Relaxed structures from a DFT study of an As dangling bond (backed by one As, one Ga and one In) near the interface of Al2O3 on As-terminated In0.5Ga0.5As(001)

They can include metastable forms and reference structures, such as a clean host or a free molecule. Learned potentials proposed many of the starting structures, and made any amorphous part.

A reaction's end (Al58As56Ga24H6In24O81), relaxed in r2SCAN under constraints:
249
Lattice="11.849 0 0 0 11.7451 0 -0.5169 -0.4714 31.2563" pbc="T T T"
H 0.176 11.724 0.067
As 4.106 4.714 0.19
As 8.065 7.732 0.24
As 1.233 1.047 0.277
As 7.901 2.08 0.265
As 10.575 4.839 0.364
H 5.211 5.734 0.419
As 0.604 6.503 0.425
As 3.436 9.325 0.62
As 9.507 9.699 0.63
In 5.759 8.679 1.557
In 11.617 2.843 1.695
In 5.699 2.959 1.673
Ga 2.734 11.401 1.702
Ga 8.427 11.711 1.728
Ga 8.951 5.947 1.85
In 11.602 8.592 1.844
Ga 2.557 5.727 1.852
As 4.105 1.317 3.037
As 10.001 1.321 3.129
As 7.347 4.425 3.125
As 4.13 7.171 3.175
As 7.185 10.155 3.226
As 1.391 4.135 3.302
As 1.321 10.112 3.28
As 10.095 7.272 3.515
Ga 8.641 2.834 4.586
Ga 2.805 2.72 4.686
In 5.67 5.719 4.703
Ga 2.764 8.631 4.662
In 11.558 11.604 4.694
In 5.625 11.654 4.676
In 11.682 5.649 4.793
Ga 8.611 8.743 4.766
As 1.385 1.291 6.136
As 7.293 1.359 6.094
As 4.074 10.141 6.146
As 4.132 4.194 6.17
As 9.988 4.22 6.163
As 1.42 7.189 6.173
As 7.247 7.226 6.169
As 9.999 10.166 6.211
Ga 8.64 -0.093 7.615
In 11.639 2.773 7.613
Ga 2.761 5.697 7.608
Ga 8.635 5.746 7.607
In 11.632 8.652 7.633
Ga 2.724 11.577 7.637
In 5.731 2.767 7.662
In 5.678 8.7 7.655
As 4.112 1.291 9.106
As 10.031 1.322 9.079
As 1.379 4.263 9.074
As 7.298 4.287 9.106
As 4.099 7.167 9.075
As 10.008 7.191 9.091
As 1.375 10.12 9.113
As 7.299 10.178 9.093
Ga 2.751 2.797 10.536
Ga 8.693 2.814 10.528
In 5.725 -0.139 10.621
In 11.624 -0.14 10.566
In 5.672 5.732 10.591
In 11.595 5.697 10.556
Ga 2.738 8.609 10.551
Ga 8.66 8.701 10.562
As 1.362 1.375 11.997
As 7.342 1.401 12.026
As 1.337 7.159 12.011
As 7.279 7.22 12.015
As 4.152 10.037 11.998
As 10.047 10.152 12.048
As 4.098 4.228 12.062
As 10.05 4.196 12.054
Ga 2.769 -0.166 13.31
Ga 8.635 5.703 13.409
Ga 8.738 -0.026 13.487
Ga 2.65 5.66 13.489
In -0.212 8.648 13.517
In -0.187 2.783 13.612
In 5.773 2.836 13.569
In 5.727 8.634 13.61
As 4.12 1.234 14.794
As 1.405 10.244 14.822
As 3.986 7.101 14.938
As 9.949 7.129 14.875
As 7.393 10.267 14.894
As 10.11 1.328 15.149
As 1.373 4.237 15.147
As 7.303 4.412 15.062
Ga 8.763 8.771 16.315
Ga 2.833 8.852 16.275
In 5.611 -0.206 16.383
Ga 2.769 2.508 16.422
Ga 8.688 2.921 16.473
In 11.51 5.776 16.485
In -0.104 -0.24 16.631
In 5.502 5.712 16.586
As 0.74 7.965 17.501
As 6.57 7.964 17.509
H 8.419 0.313 17.732
As 2.113 0.567 17.797
As 7.315 1.354 17.775
As 4.556 3.501 17.754
As 10.623 9.452 17.927
As 4.652 9.59 17.864
As 9.987 4.493 18.241
H 1.062 7.672 18.953
Al 3.018 3.955 19.447
O 9.623 -0.242 19.736
O 1.417 4.67 19.748
O 6.888 5.899 19.818
Al -0.155 3.75 19.859
Al 6.93 7.849 19.903
O 0.014 1.963 19.971
Al 8.642 5.709 19.969
Al 1.587 1.058 20.1
Al 7.488 1.747 20.205
O 6.957 9.626 20.167
O 4.549 0.37 20.297
O 8.786 7.486 20.392
Al 10.424 1.043 20.507
O 9.159 2.33 20.522
Al 8.353 10.671 20.519
O 3.836 5.169 20.557
Al 5.651 10.836 20.618
O 2.76 2.498 20.652
O 6.122 2.804 20.707
Al 4.52 1.978 20.763
Al 5.489 5.755 20.879
O 7.15 0.17 20.96
Al 2.142 5.847 21.044
O 5.468 7.525 21.079
O 1.16 -0.111 21.307
O 2.647 7.525 21.402
O 11.152 3.893 21.572
O 8.757 4.957 21.594
O 0.403 6.397 21.603
Al 9.863 8.248 21.653
O -0.293 8.904 21.852
O 9.139 9.868 21.882
Al 9.369 3.325 22.013
Al 4.154 8.333 21.999
O 4.755 10.05 21.999
O 10.521 0.714 22.278
O 6.264 5.139 22.402
Al 1.094 7.861 22.392
Al 0.657 10.417 22.404
O 4.436 2.671 22.494
Al 6.208 3.338 22.461
O 1.999 4.759 22.497
O 7.824 2.559 22.645
Al 0.198 4.99 22.629
Al 2.723 3.193 22.757
Al 7.957 5.897 22.916
O 9.306 7.168 22.98
O 1.954 9.402 23.024
Al 9.748 10.829 23.241
O 1.244 2.417 23.319
Al 11.429 1.785 23.373
Al 4.832 10.991 23.563
O 5.929 0.762 23.744
O 10.139 2.979 23.664
O 4.123 7.729 23.701
O 11.415 10.726 23.855
O 8.501 0.033 24.021
Al 7.515 1.494 24.028
O 3.568 0.535 24.092
O 1.244 7.303 24.096
O 7.117 7.046 24.23
O 6.147 3.169 24.312
O -0.388 5.165 24.319
O 6.165 10.011 24.349
Al 4.669 1.954 24.419
O 8.354 4.849 24.377
Al 2.606 8.587 24.547
O 9.056 9.444 24.527
O 3.247 3.301 24.607
Al 8.829 7.723 24.616
Al 5.416 7.202 24.769
O 3.805 9.985 24.82
Al 9.989 4.256 24.9
O -0.009 1.354 25.045
Al 7.73 10.47 24.973
Al 6.711 4.655 25.096
Al 1.521 2.374 25.216
O 5.14 5.496 25.244
Al 0.846 6.064 25.322
Al -0.151 -0.341 25.493
Al 3.041 -0.282 25.635
O 7.933 1.666 25.829
Al 3.638 4.626 25.777
O 2.511 5.905 25.924
O 1.418 10.722 25.853
O 9.602 6.986 25.951
Al 5.33 9.869 25.974
O 4.976 1.973 26.245
O 1.005 3.701 26.224
O 2.486 1.309 26.28
O 5.353 8.109 26.297
O 2.3 8.432 26.302
O 9.894 3.428 26.451
O 10.345 0.014 26.589
O 7.078 10.309 26.592
Al 9.557 1.614 26.682
O 6.84 4.114 26.744
Al 6.588 2.35 26.751
O 0.342 6.673 26.938
O 4.401 11.114 26.874
O 11.243 9.271 27.084
Al 10.655 7.599 27.183
Al 1.195 9.575 27.283
O 3.569 3.878 27.422
Al 3.546 2.069 27.491
Al 2.214 6.998 27.451
Al 1.121 3.688 27.963
Al 5.25 7.643 28.03
O 3.883 6.543 28.233
Al 10.672 10.666 28.226
Al 9.718 3.752 28.283
Al 6.786 4.86 28.342
Al 7.664 10.103 28.26
O 0.59 11.174 28.255
O 9.382 2.005 28.434
O 6.895 2.075 28.431
O 6.623 6.595 28.391
O 8.346 8.538 28.381
O 1.88 2.175 28.6
O 1.814 8.457 28.63
Al 4.757 11.248 28.634
O 8.972 11.233 28.65
O -0.472 4.173 28.657
O 8.496 4.957 28.74
O 1.742 5.305 28.683
O 10.345 6.831 28.779
O 4.724 9.162 28.779
O 4.448 1.377 28.882
Al 3.655 4.908 28.948
Al 8.452 6.914 29.029
O 6.504 11.222 29.039
Al 1.627 0.476 29.217
Al 7.998 0.87 29.207
O 5.443 4.138 29.229
Al -0.041 5.831 29.218
O 3.032 11.059 29.239
Al 3.087 9.281 29.569
H 10.808 9.816 29.594
Al 5.66 2.384 29.692
H 9.537 9.462 30.484

A reaction's end (Al58As56Ga24H6In24O81), relaxed in r2SCAN:
249
Lattice="11.849 0 0 0 11.7451 0 -0.5169 -0.4714 31.2563" pbc="T T T"
As 0.953 0.784 0.217
As 7.928 2.06 0.247
As 4.122 4.704 0.202
As 8.072 7.718 0.266
As 10.622 4.822 0.404
H 5.228 5.728 0.409
As 0.642 6.489 0.505
As 3.455 9.352 0.626
As 9.523 9.683 0.678
In 11.78 2.758 1.58
In 5.759 8.705 1.579
Ga 2.636 11.465 1.601
In 5.699 2.932 1.69
Ga 8.476 -0.012 1.775
Ga 2.6 5.7 1.904
Ga 8.974 5.923 1.865
In 11.643 8.594 1.9
As 4.085 1.297 3.023
As 10.06 1.372 3.115
As 7.364 4.403 3.122
As 4.155 7.176 3.193
As 7.209 10.163 3.242
As 1.398 4.11 3.312
As 1.367 10.125 3.293
As 10.098 7.266 3.529
Ga 8.671 2.819 4.586
Ga 2.828 2.714 4.688
In 5.693 5.708 4.703
Ga 2.778 8.633 4.678
In 11.569 11.609 4.675
In 5.621 11.662 4.668
In 11.698 5.637 4.792
Ga 8.623 8.744 4.785
As 1.402 1.282 6.137
As 7.305 1.354 6.092
As 4.15 4.192 6.176
As 10.002 4.218 6.17
As 1.433 7.179 6.178
As 7.262 7.217 6.177
As 4.095 10.14 6.157
As 10.021 10.171 6.213
Ga 8.652 -0.095 7.612
In 11.658 2.767 7.608
Ga 2.776 5.693 7.61
Ga 8.653 5.741 7.613
In 11.647 8.65 7.63
Ga 2.737 11.575 7.639
In 5.748 2.763 7.662
In 5.694 8.695 7.659
As 4.126 1.291 9.109
As 10.044 1.322 9.078
As 1.392 4.259 9.077
As 7.312 4.284 9.111
As 4.111 7.165 9.08
As 10.023 7.192 9.094
As 1.388 10.116 9.116
As 7.315 10.175 9.096
Ga 2.763 2.794 10.536
Ga 8.708 2.811 10.528
In 5.737 -0.142 10.618
In 11.635 -0.142 10.562
In 5.684 5.729 10.59
In 11.608 5.694 10.553
Ga 2.75 8.607 10.553
Ga 8.674 8.699 10.563
As 1.371 1.373 11.997
As 7.354 1.399 12.026
As 1.348 7.158 12.013
As 7.289 7.219 12.016
As 4.162 10.037 12
As 4.108 4.229 12.064
As 10.061 4.197 12.056
As 10.059 10.152 12.051
Ga 2.777 -0.167 13.308
Ga 8.645 5.704 13.408
Ga 8.747 -0.028 13.485
Ga 2.659 5.661 13.489
In -0.202 8.647 13.516
In -0.177 2.782 13.609
In 5.783 2.834 13.563
In 5.736 8.632 13.607
As 4.127 1.236 14.79
As 1.414 10.242 14.825
As 3.993 7.103 14.941
As 9.956 7.131 14.876
As 7.401 10.266 14.895
As 10.117 1.329 15.148
As 1.378 4.239 15.147
As 7.309 4.413 15.06
Ga 8.772 8.773 16.316
Ga 2.839 8.851 16.279
In 5.613 -0.21 16.374
Ga 2.775 2.513 16.412
Ga 8.691 2.92 16.465
In 11.517 5.779 16.484
In -0.1 -0.24 16.626
In 5.511 5.712 16.583
As 0.744 7.967 17.507
As 6.574 7.967 17.51
H 8.416 0.315 17.731
As 2.117 0.575 17.788
As 7.312 1.356 17.766
As 4.559 3.5 17.756
As 10.629 9.455 17.931
As 4.658 9.594 17.869
As 9.983 4.505 18.243
H 1.065 7.672 18.959
Al 3.01 3.961 19.434
O 9.616 -0.231 19.735
O 1.41 4.675 19.743
O 6.884 5.9 19.818
Al -0.164 3.76 19.856
Al 6.925 7.852 19.901
O 0.004 1.974 19.961
Al 8.638 5.714 19.968
Al 1.58 1.069 20.08
Al 7.475 1.753 20.189
O 6.95 9.627 20.174
O 4.534 0.37 20.306
O 8.778 7.49 20.395
Al 10.411 1.061 20.495
O 9.143 2.344 20.517
Al 8.344 10.678 20.508
O 2.749 2.51 20.649
O 3.828 5.173 20.551
Al 5.639 10.836 20.614
Al 4.509 1.984 20.748
O 6.112 2.81 20.701
Al 5.482 5.756 20.87
O 7.14 0.176 20.951
Al 2.137 5.852 21.032
O 5.463 7.524 21.078
O 1.152 -0.104 21.283
O 2.644 7.53 21.396
O 11.152 3.88 21.584
O 8.748 4.968 21.599
O 0.393 6.403 21.588
Al 9.858 8.253 21.649
O -0.293 8.907 21.835
O 9.14 9.878 21.871
Al 9.347 3.334 22.012
Al 4.153 8.33 21.998
O 4.749 10.047 22.005
O 10.509 0.749 22.274
O 6.248 5.142 22.401
Al 1.092 7.865 22.377
Al 0.666 10.414 22.366
O 4.425 2.67 22.489
Al 6.191 3.341 22.455
O 1.993 4.773 22.492
O 7.807 2.562 22.641
Al 0.192 5.003 22.621
Al 2.721 3.207 22.732
Al 7.936 5.911 22.915
O 9.307 7.17 22.98
O 1.95 9.407 23.021
Al 9.75 10.858 23.21
Al 11.422 1.85 23.335
O 1.25 2.426 23.302
Al 4.811 10.985 23.569
O 5.905 0.754 23.737
O 10.112 3.008 23.672
O 4.119 7.725 23.703
O 11.425 10.739 23.814
O 8.488 0.031 24.006
Al 7.487 1.487 24.009
O 3.548 0.522 24.104
O 1.249 7.302 24.074
O 7.108 7.077 24.213
O 6.127 3.158 24.305
O -0.394 5.179 24.31
Al 4.649 1.948 24.424
O 8.325 4.865 24.381
O 6.154 10.017 24.362
Al 2.6 8.573 24.546
O 9.078 9.447 24.52
O 3.236 3.303 24.606
Al 8.83 7.725 24.615
Al 5.412 7.191 24.769
O 3.786 9.974 24.836
Al 9.97 4.301 24.898
O -0.025 1.405 25.015
Al 7.735 10.454 24.955
Al 6.694 4.627 25.105
Al 1.537 2.393 25.204
O 5.135 5.486 25.256
Al 0.836 6.086 25.308
Al -0.119 -0.286 25.397
Al 3.037 -0.293 25.658
O 7.911 1.664 25.805
Al 3.622 4.618 25.796
O 2.496 5.901 25.925
O 1.375 10.74 25.918
O 9.587 6.972 25.954
Al 5.338 9.85 25.981
O 0.991 3.69 26.231
O 2.473 1.304 26.273
O 4.956 1.969 26.251
O 5.345 8.092 26.304
O 2.256 8.436 26.3
O 9.872 3.456 26.445
O 10.328 0.029 26.48
Al 9.544 1.662 26.596
O 7.131 10.251 26.591
Al 6.57 2.324 26.765
O 6.83 4.088 26.752
O 0.319 6.707 26.893
O 4.432 11.111 26.869
Al 10.611 7.543 27.237
O 11.172 9.244 27.259
Al 1.166 9.554 27.325
O 3.533 3.858 27.439
Al 3.517 2.038 27.525
Al 2.171 6.981 27.459
Al 1.116 3.657 27.97
Al 5.228 7.615 28.038
Al 10.649 10.815 27.992
O 3.856 6.521 28.237
Al 9.705 3.701 28.301
Al 6.77 4.84 28.347
Al 7.711 10.015 28.257
O 9.394 1.925 28.368
O 6.916 2.024 28.432
O 6.61 6.577 28.413
O 8.423 8.46 28.379
O 0.493 11.141 28.352
O 1.873 2.136 28.606
O 1.815 8.441 28.637
Al 4.77 11.22 28.635
O 11.366 4.096 28.683
O 1.697 5.291 28.695
O 9.072 11.107 28.726
O 8.479 4.908 28.758
O 10.361 6.75 28.829
O 4.73 9.155 28.775
O 4.47 1.338 28.888
Al 3.633 4.888 28.969
O 6.566 11.173 29.002
Al 8.453 6.852 29.094
Al 8.015 0.801 29.21
O 5.435 4.097 29.219
O 2.997 11.037 29.179
Al 1.575 0.465 29.337
Al -0.07 5.721 29.351
Al 3.087 9.273 29.577
Al 5.68 2.352 29.703
H -0.129 8.86 30.123
H -0.149 9.537 30.442
H 9.377 9.448 30.501

A reaction's end (Al58As56Ga24H6In24O81), relaxed in r2SCAN:
249
Lattice="11.849 0 0 0 11.7451 0 -0.5169 -0.4714 31.2563" pbc="T T T"
As 0.952 0.787 0.215
As 7.928 2.064 0.248
As 4.122 4.706 0.202
As 8.072 7.722 0.266
As 10.621 4.825 0.404
H 5.228 5.73 0.411
As 0.641 6.492 0.505
As 3.454 9.355 0.626
As 9.522 9.688 0.68
In 11.78 2.76 1.579
In 5.758 8.709 1.579
Ga 2.633 11.468 1.601
In 5.698 2.934 1.69
Ga 8.474 -0.009 1.777
Ga 2.599 5.703 1.904
Ga 8.973 5.926 1.865
In 11.642 8.597 1.9
As 4.083 1.299 3.023
As 10.06 1.375 3.115
As 7.362 4.406 3.122
As 4.154 7.179 3.192
As 7.207 10.165 3.243
As 1.397 4.112 3.312
As 1.366 10.128 3.294
As 10.097 7.269 3.529
Ga 8.67 2.823 4.586
Ga 2.827 2.717 4.687
In 5.692 5.711 4.703
Ga 2.778 8.636 4.678
In 11.567 11.612 4.676
In 5.62 11.666 4.668
In 11.698 5.64 4.791
Ga 8.622 8.746 4.785
As 1.401 1.286 6.137
As 7.304 1.357 6.092
As 4.149 4.195 6.176
As 10.001 4.221 6.17
As 1.432 7.182 6.178
As 7.261 7.22 6.177
As 4.094 10.143 6.157
As 10.019 10.174 6.213
Ga 8.651 -0.092 7.612
In 11.657 2.771 7.608
Ga 2.776 5.696 7.61
Ga 8.652 5.744 7.613
In 11.647 8.653 7.63
Ga 2.736 11.578 7.639
In 5.748 2.767 7.661
In 5.694 8.698 7.659
As 4.125 1.294 9.109
As 10.043 1.325 9.078
As 1.392 4.262 9.077
As 7.311 4.287 9.111
As 4.111 7.168 9.08
As 10.023 7.196 9.094
As 1.388 10.12 9.116
As 7.314 10.178 9.096
Ga 2.763 2.797 10.536
Ga 8.707 2.815 10.528
In 5.737 -0.138 10.618
In 11.634 -0.138 10.561
In 5.684 5.732 10.59
In 11.608 5.698 10.553
Ga 2.75 8.61 10.553
Ga 8.673 8.703 10.563
As 1.371 1.376 11.997
As 7.353 1.402 12.026
As 1.347 7.161 12.014
As 7.289 7.223 12.016
As 4.162 10.04 12
As 4.107 4.232 12.065
As 10.061 4.2 12.056
As 10.059 10.156 12.051
Ga 2.777 -0.163 13.308
Ga 8.646 5.707 13.408
Ga 8.747 -0.024 13.485
Ga 2.659 5.664 13.489
In -0.202 8.651 13.516
In -0.177 2.785 13.609
In 5.783 2.838 13.564
In 5.737 8.636 13.607
As 4.127 1.24 14.791
As 1.414 10.246 14.825
As 3.993 7.107 14.941
As 9.957 7.135 14.877
As 7.402 10.27 14.895
As 10.117 1.333 15.149
As 1.379 4.243 15.147
As 7.31 4.417 15.06
Ga 8.772 8.777 16.316
Ga 2.84 8.855 16.279
In 5.614 -0.206 16.374
Ga 2.776 2.517 16.413
Ga 8.691 2.924 16.465
In 11.518 5.783 16.484
In -0.099 -0.236 16.627
In 5.511 5.716 16.583
As 0.745 7.971 17.507
As 6.575 7.971 17.51
H 8.417 0.319 17.732
As 2.118 0.579 17.788
As 7.313 1.36 17.766
As 4.56 3.505 17.756
As 10.63 9.459 17.932
As 4.659 9.598 17.869
As 9.984 4.509 18.243
H 1.067 7.676 18.959
Al 3.013 3.966 19.435
O 9.619 -0.225 19.735
O 1.412 4.68 19.744
O 6.886 5.905 19.818
Al -0.162 3.765 19.856
Al 6.927 7.857 19.901
O 0.007 1.979 19.962
Al 8.64 5.719 19.968
Al 1.582 1.075 20.08
Al 7.477 1.758 20.19
O 6.953 9.632 20.173
O 4.537 0.375 20.307
O 8.78 7.496 20.395
Al 10.414 1.067 20.495
O 9.145 2.35 20.518
Al 8.347 10.683 20.508
O 2.751 2.515 20.65
O 3.83 5.178 20.551
Al 5.642 10.841 20.616
Al 4.511 1.989 20.75
O 6.114 2.815 20.702
Al 5.485 5.761 20.871
O 7.143 0.181 20.951
Al 2.139 5.858 21.032
O 5.466 7.53 21.078
O 1.155 -0.098 21.284
O 2.646 7.535 21.396
O 11.154 3.885 21.584
O 8.75 4.973 21.6
O 0.396 6.409 21.588
Al 9.861 8.258 21.649
O -0.291 8.912 21.835
O 9.143 9.884 21.871
Al 9.349 3.34 22.013
Al 4.156 8.336 21.998
O 4.752 10.052 22.005
O 10.511 0.754 22.274
O 6.25 5.147 22.401
Al 1.095 7.87 22.377
Al 0.669 10.42 22.367
O 4.427 2.675 22.489
Al 6.193 3.346 22.456
O 1.995 4.779 22.492
O 7.81 2.568 22.642
Al 0.195 5.009 22.622
Al 2.723 3.212 22.733
Al 7.938 5.917 22.916
O 9.31 7.175 22.981
O 1.953 9.413 23.022
Al 9.752 10.864 23.21
Al 11.424 1.855 23.336
O 1.253 2.432 23.304
Al 4.814 10.991 23.569
O 5.908 0.76 23.736
O 10.115 3.014 23.672
O 4.121 7.73 23.703
O 11.428 10.744 23.814
O 8.491 0.037 24.007
Al 7.489 1.493 24.01
O 3.551 0.528 24.105
O 1.252 7.308 24.074
O 7.111 7.084 24.212
O 6.129 3.164 24.306
O -0.392 5.184 24.311
Al 4.652 1.954 24.424
O 8.327 4.871 24.382
O 6.157 10.023 24.362
Al 2.603 8.579 24.546
O 9.081 9.453 24.519
O 3.238 3.309 24.607
Al 8.832 7.731 24.615
Al 5.415 7.196 24.769
O 3.789 9.98 24.837
Al 9.973 4.307 24.899
O -0.023 1.41 25.016
Al 7.738 10.459 24.956
Al 6.696 4.632 25.106
Al 1.539 2.399 25.205
O 5.138 5.492 25.257
Al 0.838 6.092 25.308
Al -0.117 -0.28 25.398
Al 3.04 -0.287 25.659
O 7.913 1.67 25.806
Al 3.625 4.624 25.796
O 2.498 5.906 25.926
O 1.377 10.746 25.919
O 9.589 6.979 25.954
Al 5.341 9.856 25.981
O 0.993 3.695 26.233
O 2.475 1.31 26.274
O 4.959 1.974 26.252
O 5.347 8.097 26.304
O 2.259 8.441 26.3
O 9.874 3.462 26.446
O 10.33 0.034 26.481
Al 9.546 1.667 26.596
O 7.135 10.255 26.592
Al 6.572 2.329 26.766
O 6.832 4.093 26.752
O 0.322 6.713 26.893
O 4.434 11.116 26.869
Al 10.613 7.549 27.237
O 11.175 9.25 27.259
Al 1.169 9.56 27.325
O 3.537 3.864 27.439
Al 3.52 2.044 27.525
Al 2.173 6.986 27.459
Al 1.117 3.662 27.971
Al 5.23 7.621 28.038
Al 10.652 10.821 27.993
O 3.858 6.526 28.237
Al 9.707 3.706 28.302
Al 6.771 4.845 28.347
Al 7.714 10.02 28.258
O 9.396 1.93 28.368
O 6.918 2.031 28.433
O 6.612 6.582 28.412
O 8.426 8.465 28.381
O 0.496 11.147 28.353
O 1.876 2.142 28.606
O 1.818 8.447 28.637
Al 4.772 11.226 28.636
O 11.368 4.1 28.685
O 1.699 5.295 28.695
O 9.075 11.112 28.727
O 8.48 4.912 28.759
O 10.363 6.754 28.828
O 4.732 9.161 28.776
O 4.472 1.343 28.888
Al 3.635 4.893 28.97
O 6.568 11.179 29.002
Al 8.455 6.857 29.095
Al 8.017 0.806 29.211
O 5.437 4.103 29.221
O 2.999 11.042 29.18
Al 1.578 0.471 29.337
Al -0.067 5.726 29.351
Al 3.089 9.278 29.577
Al 5.682 2.357 29.704
H -0.139 8.858 30.119
H -0.153 9.537 30.432
H 9.373 9.456 30.502

A reaction's end (Al58As56Ga24H6In24O81), relaxed in r2SCAN:
249
Lattice="11.849 0 0 0 11.7451 0 -0.5169 -0.4714 31.2563" pbc="T T T"
H 0.169 0.022 0.129
As 7.913 2.038 0.236
As 4.098 4.695 0.197
As 8.093 7.762 0.247
As 1.252 1.063 0.33
As 9.539 9.786 0.275
As 10.576 4.839 0.399
H 5.212 5.707 0.421
As 0.586 6.534 0.523
As 3.456 9.337 0.62
In 5.778 8.66 1.549
In 11.605 2.848 1.739
In 5.726 2.896 1.653
Ga 2.731 11.383 1.746
Ga 8.568 11.53 1.749
In 11.414 8.706 1.809
Ga 2.555 5.723 1.872
Ga 8.925 5.949 1.854
As 4.108 1.303 3.054
As 9.994 1.301 3.142
As 7.338 4.397 3.115
As 4.133 7.166 3.175
As 7.19 10.118 3.244
As 1.401 4.126 3.326
As 1.287 10.073 3.265
As 10.073 7.269 3.518
Ga 8.634 2.818 4.588
Ga 2.805 2.701 4.704
In 5.667 5.699 4.693
Ga 2.747 8.617 4.654
In 5.631 11.628 4.674
In 11.566 11.591 4.696
In 11.678 5.655 4.784
Ga 8.589 8.715 4.783
As 1.382 1.276 6.149
As 7.288 1.343 6.099
As 4.061 10.129 6.141
As 4.131 4.185 6.176
As 9.985 4.218 6.157
As 1.415 7.179 6.179
As 7.232 7.198 6.184
As 9.993 10.152 6.209
Ga 8.639 -0.108 7.614
In 11.631 2.768 7.607
Ga 2.755 5.687 7.61
Ga 8.629 5.729 7.612
In 11.623 8.645 7.633
Ga 2.72 11.562 7.642
In 5.728 2.754 7.663
In 5.663 8.687 7.65
As 4.108 1.28 9.109
As 10.027 1.314 9.078
As 1.372 4.252 9.075
As 7.294 4.272 9.112
As 4.09 7.157 9.081
As 10.002 7.181 9.092
As 1.369 10.107 9.118
As 7.291 10.164 9.089
Ga 2.745 2.787 10.534
Ga 8.69 2.801 10.529
In 5.721 -0.151 10.617
In 11.618 -0.147 10.563
In 5.668 5.722 10.588
In 11.59 5.688 10.553
Ga 2.731 8.598 10.555
Ga 8.653 8.691 10.558
As 1.356 1.367 11.998
As 7.337 1.39 12.026
As 1.33 7.15 12.015
As 7.272 7.211 12.015
As 4.146 10.029 11.999
As 10.04 10.144 12.047
As 4.091 4.221 12.062
As 10.045 4.188 12.055
Ga 2.763 -0.173 13.308
Ga 8.631 5.696 13.406
Ga 8.732 -0.035 13.484
Ga 2.644 5.653 13.488
In -0.22 8.642 13.514
In -0.192 2.776 13.609
In 5.768 2.829 13.562
In 5.721 8.627 13.607
As 4.115 1.23 14.79
As 1.398 10.237 14.822
As 3.978 7.096 14.939
As 9.941 7.125 14.874
As 7.387 10.261 14.894
As 10.103 1.322 15.147
As 1.365 4.233 15.146
As 7.297 4.406 15.059
Ga 2.826 8.847 16.275
Ga 8.757 8.767 16.313
In 5.601 -0.214 16.376
Ga 2.764 2.507 16.411
Ga 8.679 2.913 16.465
In 11.504 5.775 16.481
In -0.113 -0.245 16.626
In 5.499 5.708 16.581
As 0.73 7.963 17.504
As 6.56 7.964 17.507
H 8.409 0.309 17.734
As 2.105 0.569 17.786
As 7.305 1.35 17.771
As 4.551 3.496 17.752
As 10.614 9.45 17.928
As 4.643 9.588 17.866
As 9.976 4.5 18.243
H 1.05 7.667 18.956
Al 3.006 3.963 19.43
O 9.619 -0.228 19.739
O 1.406 4.678 19.741
O 6.879 5.903 19.815
Al -0.168 3.764 19.859
Al 6.922 7.856 19.896
O 0.002 1.979 19.964
Al 8.633 5.714 19.963
Al 1.577 1.075 20.076
Al 7.477 1.754 20.196
O 6.949 9.632 20.169
O 4.54 0.374 20.303
O 8.775 7.492 20.387
Al 10.414 1.063 20.501
O 9.145 2.345 20.524
O 3.825 5.178 20.543
Al 8.346 10.679 20.508
O 2.749 2.512 20.641
Al 5.644 10.843 20.621
Al 4.508 1.988 20.745
O 6.112 2.811 20.703
Al 5.478 5.761 20.868
O 7.145 0.177 20.959
Al 2.135 5.857 21.027
O 5.461 7.53 21.076
O 1.149 -0.098 21.279
O 2.641 7.536 21.386
O 11.152 3.885 21.588
O 8.743 4.967 21.594
O 0.393 6.404 21.589
Al 9.856 8.251 21.641
O -0.294 8.911 21.822
O 9.139 9.876 21.871
Al 9.347 3.339 22.019
Al 4.149 8.338 21.991
O 4.749 10.053 22.006
O 10.512 0.747 22.281
O 6.243 5.145 22.397
Al 1.091 7.873 22.365
Al 0.664 10.418 22.358
O 4.42 2.673 22.487
Al 6.19 3.343 22.456
O 2.001 4.784 22.49
O 7.807 2.563 22.644
Al 0.199 5.005 22.627
Al 2.721 3.216 22.736
Al 7.931 5.91 22.91
O 9.299 7.17 22.971
O 1.956 9.416 23.009
Al 9.751 10.85 23.213
Al 11.424 1.858 23.334
O 1.248 2.443 23.297
Al 4.809 10.99 23.571
O 5.904 0.76 23.732
O 10.116 3.016 23.679
O 4.113 7.73 23.696
O 11.427 10.721 23.814
O 8.486 0.019 24.007
Al 7.492 1.479 24.004
O 3.546 0.527 24.112
O 1.238 7.327 24.066
O 7.103 7.071 24.216
O 6.119 3.167 24.303
O -0.391 5.187 24.313
Al 4.649 1.954 24.42
O 8.319 4.864 24.374
O 6.151 10.021 24.363
Al 2.601 8.579 24.538
O 9.079 9.436 24.523
O 3.23 3.302 24.609
Al 8.833 7.713 24.613
Al 5.404 7.193 24.763
O 3.781 9.978 24.838
Al 9.968 4.317 24.907
O -0.004 1.387 24.998
Al 7.737 10.442 24.96
Al 6.684 4.64 25.099
Al 1.541 2.385 25.207
O 5.117 5.492 25.252
Al 0.802 6.139 25.309
Al -0.118 -0.294 25.391
Al 3.042 -0.292 25.667
O 7.917 1.671 25.793
Al 3.603 4.626 25.792
O 2.456 5.891 25.923
O 9.614 6.94 25.925
Al 5.343 9.849 25.983
O 1.373 10.747 25.951
O 4.96 1.973 26.246
O 0.978 3.655 26.248
O 2.479 1.301 26.289
O 5.331 8.091 26.297
O 2.256 8.424 26.293
O 10.339 0.04 26.476
O 9.869 3.462 26.451
Al 9.541 1.668 26.602
O 7.134 10.23 26.594
Al 6.576 2.334 26.748
O 6.825 4.1 26.745
O 0.298 6.742 26.903
O 4.44 11.112 26.868
O 11.175 9.256 27.243
Al 10.553 7.564 27.261
Al 1.16 9.522 27.307
O 3.531 3.864 27.435
Al 3.541 2.048 27.518
Al 2.15 6.964 27.464
Al 1.109 3.657 27.976
Al 5.213 7.612 28.027
Al 10.643 10.815 27.983
O 3.845 6.517 28.231
Al 9.702 3.701 28.308
Al 6.766 4.855 28.341
O 8.508 8.415 28.253
Al 7.746 9.973 28.257
O 9.394 1.923 28.373
O 6.915 2.003 28.405
O 6.605 6.592 28.401
O 0.464 11.151 28.415
O 1.885 2.143 28.619
O 1.819 8.451 28.636
Al 4.791 11.221 28.629
O 11.365 4.082 28.707
O 1.687 5.298 28.691
O 9.071 11.107 28.701
O 8.471 4.906 28.756
O 10.358 6.722 28.838
O 4.726 9.152 28.769
O 4.48 1.339 28.887
Al 3.637 4.884 28.971
O 6.579 11.139 28.991
Al 8.461 6.853 29.097
Al 7.995 0.776 29.199
O 5.438 4.098 29.212
O 3.007 11.044 29.173
Al 1.608 0.467 29.274
Al -0.075 5.715 29.371
Al 3.095 9.28 29.571
Al 5.707 2.353 29.696
H 0.138 9.012 30.044
H 11.282 9.125 30.265
